{"formula": "YCoRuGe2", "sg": "I-4m2", "case": "As substituting for Ge, 25% As", "xc": "PBEsol+DMFT", "maximum long-time d-shell magnetic moment in the paramagnetic phase [μB]": 0.098, "largest instantaneous d-shell magnetic moment [μB]": 1.449}
{"formula": "LaNiO3", "sg": "R-3c", "case": "Ni-site Sc, 25% Sc substitution", "xc": "PBEsol+DMFT", "maximum long-time d-shell magnetic moment in the paramagnetic phase [μB]": 0.858, "largest instantaneous d-shell magnetic moment [μB]": 1.464}
{"formula": "nickel germanate (Ni2GeO4)", "sg": "I41/amd", "case": "Ge-site Bi, on 1 of 4 sublattice sites", "xc": "PBEsol+DMFT", "maximum long-time d-shell magnetic moment in the paramagnetic phase [μB]": 1.862, "largest instantaneous d-shell magnetic moment [μB]": 1.902}
{"formula": "La2Pd4InGe3", "sg": "P-4m2", "case": "neutral Pd-site vacancy (site 2 of 3), supercell of 30 atoms", "xc": "PBEsol+DMFT", "maximum long-time d-shell magnetic moment in the paramagnetic phase [μB]": 0.027, "largest instantaneous d-shell magnetic moment [μB]": 0.769}
{"formula": "CoZnSnO4", "sg": "Imma", "xc": "PBEsol+DMFT", "maximum long-time d-shell magnetic moment in the paramagnetic phase [μB]": 2.872, "largest instantaneous d-shell magnetic moment [μB]": 2.896}
{"formula": "Co2AgAl3", "sg": "P4/mmm", "case": "neutral Al-site vacancy (8-fold site), supercell of 24 atoms", "xc": "PBEsol+DMFT", "maximum long-time d-shell magnetic moment in the paramagnetic phase [μB]": 0.112, "largest instantaneous d-shell magnetic moment [μB]": 1.333}
{"formula": "Fe2Co", "sg": "I4/mmm", "case": "Co-site Mn, on 1 of 9 sublattice sites", "xc": "PBEsol+DMFT", "maximum long-time d-shell magnetic moment in the paramagnetic phase [μB]": 2.620, "largest instantaneous d-shell magnetic moment [μB]": 3.089}
{"formula": "Ni2SSe3", "sg": "C2/m", "xc": "PBEsol+DMFT", "maximum long-time d-shell magnetic moment in the paramagnetic phase [μB]": 0.098, "largest instantaneous d-shell magnetic moment [μB]": 1.090, "QP mass enhancement": 1.153}